Computed values

Within r2SCAN + spin-orbit coupling, holes in orthorhombic Ca4N2S in Cmcm is found to have a maximum PF/τ at 300 K of 9.2 ×10¹⁰ W/(m K² s), a maximum PF/τ at 600 K of 19 ×10¹⁰ W/(m K² s) and a maximum PF/τ at 900 K of 25 ×10¹⁰ W/(m K² s).
Electrons in WOCl4 in I4 was studied in HSE06 + spin-orbit coupling, where its maximum PF/τ at 300 K equals 6.2 ×10¹⁰ W/(m K² s), its maximum PF/τ at 600 K equals 11 ×10¹⁰ W/(m K² s) and its maximum PF/τ at 900 K equals 12 ×10¹⁰ W/(m K² s).